Calculated properties

| Compound | Space group | Method | Result |
|---|---|---|---|
| IrCo4 | I4/m, #87 | PET-OMat-S (machine-learned potential) | elastic stiffness coefficient c44 139.6 GPa; VRH Poisson's ratio 0.212; longitudinal wave velocity of the polycrystalline aggregate 4.659 km/s; polycrystalline shear wave velocity 2.816 km/s; Debye temperature (elastic) 408.5 K |
| K5LiSb2 | R-3m, #166 | PET-OMAD-S+D3(BJ) (machine-learned potential) | elastic stiffness coefficient c44 3.12 GPa; VRH Poisson's ratio 0.302 |